DFT (r2SCAN) predicts that Al4B6O15 (R3) (remark: signs depend on the cell's orientation) has a Pockels coefficient (r33) of -0.95 pm/V, a Pockels coefficient (r13) of 0.79 pm/V, a Pockels coefficient (r51) of 0.69 pm/V, a Pockels coefficient (r11) of 0.51 pm/V, a Pockels coefficient (r22) of -0.12 pm/V and a Pockels coefficient (r41) of 0.04 pm/V.